Computed values

| formula | symmetry | system | theory | remark | work function Φ [eV] | lab value |
|---|---|---|---|---|---|---|
| C14 MgZn$_2$ | - | (10-10) surface plane, 4.5 Å thick layer | GGA-PBEsol | doubtful | 3.82 | - |
| Ti$_2$SiGe | C2/m | (0 1 0) surface plane, 7.3 Å thick layer | DFT-LDA | - | 4.11 | - |
| Ni-Sn-Bi compound Ni$_3$Sn$_3$Bi | Cm | (0 1 0) surface plane, 4.1 Å thick layer | r²SCAN | - | 4.40 | - |
| W | Im-3m | (110) surface, 11.2 Å film | GGA-PBEsol | - | 4.90 | work function 5.3 eV (single crystal, (110) face, Richardson work function, from slope of Richardson plot, thermionic emission) |
| hcp Au | P63/mmc | (0001) surface, 4.8 Å film | GGA-PBE | - | 5.44 | Au (phase not stated): work function 5.1 eV (measured in UHV) |
| Ni-Al compound NiAl$_2$ | - | (001) film, approximately 12 Å in thickness, {001}-oriented in the parent tetragonal frame, germanium in place of the outermost aluminum | GGA-PBE | - | 4.78 | - |
| Cu-Al compound Cu$_2$Al$_3$ | - | (0001) film, roughly 10 angstroms thick | GGA-PBEsol | - | 4.27 | - |
| rhombohedral bismuth | - | (0001) surface plane, 15.3 Å thick layer | GGA-PBEsol | - | 4.13 | Bi (rhombohedral, R-3m): work function 4.2 eV |